Computed values

formula, case, functional, remark, isotropic ¹³C hyperfine coupling constant [MHz], ¹³C anisotropic hyperfine parameter b (A∥ = a + 2b) [MHz]
4H-SiC, "C_{i}–F_{i}, 4H polytype, charge -2, spin 1/2, about Cs symmetry, nucleus: C with 4 Si at 1.84 to 1.90 Å, 2.64 Å from the atom with the most spin, mean of 2 alike", r2SCAN on HSE06 geometries, in a test radical the isotropic part was over 25% off the all-electron value, 65.7, 5.05